Computed values

crystal & space group & theory & formation energy [eV/atom] & experimental value \\
\hline
cubic MgPdCuAu & F-43m & r2SCAN meta-GGA & -0.40 & - \\
trigonal CrSnTaO6 & P-31c & r2SCAN+U & -2.40 & - \\
Ca2MgSn3Te6 & C2/m & r2SCAN+rVV10 & -0.89 & - \\
monoclinic CsLi2TlCl6 & Cm & r2SCAN+rVV10 & -1.69 & - \\
tetragonal Y2MnRh4P3 & P-4m2 & r2SCAN meta-GGA & -1.12 & - \\
cubic Sr2NiRuO6 & Fm-3m & r2SCAN+U & -2.08 & - \\
hexagonal IrZnIn2 & P63/mmc & r2SCAN meta-GGA & -0.24 & - \\
LaRhPdAu & Pmmm & r2SCAN meta-GGA & -0.68 & - \\
TiPtGa & Cm & r2SCAN meta-GGA & -0.89 & - \\
monoclinic CaAg8Zn2 & C2/m & r2SCAN meta-GGA & -0.07 & - \\
monoclinic C8H7ClN2 & C2/c & r2SCAN+rVV10 & 0.01 & - \\
hexagonal Cu2ZrAl & P63/mmc & r2SCAN meta-GGA & -0.40 & - \\
monoclinic K2Si2O5 (potassium disilicate) & Cc & r2SCAN meta-GGA & -2.73 & formation enthalpy -2508.7 kJ/mol, or -2.889 eV/atom (monoclinic, 298 K) \\
orthorhombic CeU3O8 & Cmmm & r2SCAN+U & -3.73 & - \\
orthorhombic C10H14N8O5 & Pmmn & r2SCAN+rVV10 & -0.42 & - \\
orthorhombic NpCo2B6 & Immm & r2SCAN meta-GGA & -0.48 & - \\
Ni15ZnGe4 & P4/mmm & r2SCAN meta-GGA & -0.22 & - \\
CuAmS2 & P21/c & r2SCAN meta-GGA & -1.37 & - \\
cubic PdTe2 (palladium ditelluride) & Pa-3 & r2SCAN meta-GGA & -0.29 & PdTe2 (P-3m1): formation enthalpy -75.75 kJ/mol (298.15 K, solution calorimetry) \\
rhombohedral Y2MgSnO6 & R3 & r2SCAN meta-GGA & -3.06 & - \\
orthorhombic CaLaGe3 & Cmcm & r2SCAN meta-GGA & -0.72 & - \\
monoclinic NaFeTaSe3 & P21/m & r2SCAN meta-GGA & -0.90 & - \\
monoclinic Mg2Ag3Zn2 & C2/m & r2SCAN meta-GGA & -0.13 & - \\
monoclinic Pd5Pt5Cu2 & C2/m & r2SCAN meta-GGA & -0.08 & - \\